Simulation summary

compound & system & functional & remark & mean Bader charge of H2O bound to no cations (at the face with the higher vacuum level) [e] \\
\hline
vacuum-separated Hf$_{0.5}$Zr$_{0.5}$O$_{2}$ (010) slab containing 6 cation layers and constructed from the monoclinic structure (space group P21/c) & hafnium and zirconium occupying alternate planes, 3 H$_{2}$O added to each face of the 27 Å² cell & r²SCAN+rVV10 & not checked against measurements; some molecules are loosely bound and turn easily; sensitive to the arrangement of H & -0.01 \\